{"compound": "reactant complex of the gas-phase insertion Co(tmeda)Cl2 + SiF2 → Co(SiClF2)(tmeda)Cl", "system": "quartet; tmeda: tetramethylethylenediamine", "method": "PBE0-D3(BJ)//ωB97X-D3(BJ)", "remark": "not checked against measurements", "enthalpy at 298 K with respect to the infinitely separated reactants [kJ/mol]": -63.9}
{"compound": "protonolysis intermediate (PtF6 + HCl → PtClF5 + HF, gas phase)", "system": "triplet, whose only reacting bonds are the old Pt-F and the new H-F", "method": "ωB97M-V//ωB97X-D3(BJ)", "remark": "not checked against measurements; strong spin-orbit coupling is left out", "enthalpy at 298 K with respect to the infinitely separated reactants [kJ/mol]": -90.6}